Q: What does r²SCAN give for an In atom (neighbours O at 2.07, 2.10, 2.18, 2.20 and 2.21 Å; nearest metal Zn at 2.98 Å; 4.49 Å from the defect) at an O vacancy (charge +1; the missing O was bonded to 1 In, 1 Ga and 2 Zn; nearest metals Ga at 1.8 Å, Zn at 1.9 Å, In at 2.5 Å, Zn at 2.8 Å and Ga at 3.6 Å) in melt-quenched amorphous InGaZnO4 (quench rate 3 K/ps) (remark: a learned potential made the glass; it may ionize in a larger cell; this form is never the stable one in HSE06)?
A: The integrated s spin density within the atom's PAW sphere is 0.005 electrons, the atomic p spin population (PAW sphere) is 0.002 electrons and the d-projected spin population within the atomic PAW sphere is 0.001 electrons.